Simulation summary

Task: estimate the DFT (r2SCAN) result for otavite (CdCO₃) in R3̄c, rhombohedral.
Answer: largest phonon frequency in the Brillouin zone 1546 cm-1, highest LO phonon frequency at Γ 1546 cm-1, phonon band center 531 cm-1, Debye temperature from the first moment of the phonon density of states 1019 K, width of the widest forbidden frequency range between phonon bands 335 cm-1 and zero-point energy (ZPE) 98.7 meV/atom

Q: What does r²SCAN+rVV10 give for BaSiP₂ in C2/c, monoclinic?
A: The largest phonon frequency in the Brillouin zone is 512 cm-1, the highest LO phonon frequency at Γ is 512 cm-1, the phonon band center is 237 cm-1, the Debye temperature from the first moment of the phonon density of states is 455 K, the width of the widest forbidden frequency range between phonon bands is 49 cm-1 and the zero-point energy (ZPE) is 44.1 meV/atom.

Q: What does DFT (r2SCAN) give for Sr₃UZr₂N₆ in C2/m, monoclinic?
A: The largest phonon frequency in the Brillouin zone is 559 cm-1, the phonon band center is 279 cm-1, the Debye temperature from the first moment of the phonon density of states is 535 K, the width of the widest forbidden frequency range between phonon bands is 22 cm-1, the zero-point energy (ZPE) is 51.9 meV/atom and the isochoric specific heat capacity (298 K) is 0.329 J/(g K).

Task: estimate the DFT (r2SCAN) result for Mg3HgO4 in Pmn21.
Answer: largest phonon frequency in the Brillouin zone 662 cm-1, highest LO phonon frequency at Γ 662 cm-1, phonon band center 353 cm-1, Debye temperature from the first moment of the phonon density of states 677 K, width of the widest forbidden frequency range between phonon bands 32 cm-1 and zero-point energy (ZPE) 65.6 meV/atom